DFT results

IrPtNi4Al6 (P1), Hg substituting for Al (site 4 of 6), 1 in 18 by rMS-RPBEl -> density of states within about 0.4 eV of the Fermi level 0.385 states/eV per atom
titanium arsenide (Ti5As3) (P6_3/mcm), neutral vacant arsenic site, 32-atom supercell by PBEsol -> density of states within about 0.4 eV of the Fermi level 0.917 states/eV per atom
magnesium rhodium antimonide (MgRhSb) (F-43m), tin substitutional on magnesium, 1 in every 8 substituted by optB88-vdW -> density of states within about 0.4 eV of the Fermi level 0.606 states/eV per atom
Pt2Si (diplatinum silicide) (P-62m), germanium substitutional on silicon (site 1 of 2), with 5.56% germanium by r2SCAN (remark: doubtful: the cells may differ in a second way, such as a distortion that only some of them made, so their differences needn't come from the stated change) -> density of states within about 0.4 eV of the Fermi level 0.187 states/eV per atom
intermetallic Mo2Zn9Al3 (P-3m1), neutral aluminum antisite on the molybdenum site, 42-atom supercell by HISS -> density of states within about 0.4 eV of the Fermi level 0.174 states/eV per atom
Sc3SbSe2 (C2/c), S substituting for Se (site 1 of 2), 1 in 12 by HSE06 -> density of states within about 0.4 eV of the Fermi level 0.370 states/eV per atom
TiAl2 (I41/amd), Zn substituting for Ti, 1 in 8 by PBEsol -> density of states within about 0.4 eV of the Fermi level 0.470 states/eV per atom
SrHfPt (P4/nmm) by r2SCAN-L -> density of states within about 0.4 eV of the Fermi level 0.905 states/eV per atom
TaW7 (Pm-3), Mn substituting for W (14-fold site), 3.57% Mn by rev-vdW-DF2 -> density of states within about 0.4 eV of the Fermi level 0.574 states/eV per atom
intermetallic CoNi (R-3m), copper substitutional on cobalt, with 5.56% copper by r2SCAN+rVV10 -> density of states within about 0.4 eV of the Fermi level 0.994 states/eV per atom, spin polarisation near the Fermi level -70.89 %, net spin moment of the cell 43.57 μB, largest spin moment on one atom 1.935 μB
hafnium silicide (Hf5Si4) (P6_3/mcm), arsenic substitutional on silicon (8-fold site), with 12.5% arsenic by r2SCAN -> density of states within about 0.4 eV of the Fermi level 0.362 states/eV per atom
α-NbPd3 by BEEF-vdW -> density of states within about 0.4 eV of the Fermi level 0.530 states/eV per atom
Fe5Co3 (R-3m), Ru substituting for Fe (next to 5 Co and 3 Fe), 1 in 20 by r2SCAN -> density of states within about 0.4 eV of the Fermi level 0.327 states/eV per atom, spin polarisation near the Fermi level -13.63 %, net spin moment of the cell 75.71 μB, largest spin moment on one atom 3.025 μB
Sn3Ge7Si2 (Cm) by AM05 -> density of states within about 0.4 eV of the Fermi level 0.060 states/eV per atom
Hf3Zr2Se6Te4 (P3m1), neutral Se vacancy (site 1 of 6), 45-atom cell by r2SCAN+D3(BJ)+SOC -> density of states within about 0.4 eV of the Fermi level 0.322 states/eV per atom
TaSn2S3Se3 (P3m1), neutral vacant tantalum site, 36-atom supercell by rMS-RPBEl -> density of states within about 0.4 eV of the Fermi level 0.185 states/eV per atom
intermetallic Nb2CrPt9 (P4/mmm), neutral chromium antisite on the platinum site (site 2 of 4), 24-atom supercell by MS0 -> density of states within about 0.4 eV of the Fermi level 0.591 states/eV per atom, spin polarisation near the Fermi level 9.11 %, net spin moment of the cell 11.49 μB, largest spin moment on one atom 3.500 μB
Ca2Pt3AuGe4 (C222), In substituting for Ge (site 1 of 3), 1 in 12 by r2SCAN -> density of states within about 0.4 eV of the Fermi level 0.404 states/eV per atom
palladium mercury rhodium oxide (PdHgRh2O6) (Cmmm), nitrogen substitutional on oxygen (2-fold site), 1 in every 18 substituted by r2SCAN -> density of states within about 0.4 eV of the Fermi level 0.481 states/eV per atom
intermetallic TiTaAl4 (Cmcm) by AM05 -> density of states within about 0.4 eV of the Fermi level 0.448 states/eV per atom
intermetallic Ru3Pd3Al5Ga (Cmm2) by r2SCAN -> density of states within about 0.4 eV of the Fermi level 0.216 states/eV per atom, energy of mixing from RuPdGa2 and RuPdAl2 in the P4/mmm structure -0.814 meV/atom
intermetallic Ba2PdAu3Zn4 (P-4m2), mercury substitutional on gold (4-fold site), 1 in every 12 substituted by LDA -> density of states within about 0.4 eV of the Fermi level 0.483 states/eV per atom
intermetallic LaTi2Ir2 (I4/mmm), neutral iridium antisite on the titanium site, 25-atom supercell by HSE06 -> density of states within about 0.4 eV of the Fermi level 0.650 states/eV per atom
intermetallic MnCo2Al (Fm-3m), lead substitutional on manganese, with 25% lead by PBEsol+SOC -> density of states within about 0.4 eV of the Fermi level 0.689 states/eV per atom, net spin moment of the cell 13.27 μB, largest spin moment on one atom 2.812 μB, largest orbital moment on one atom, in size 0.018 μB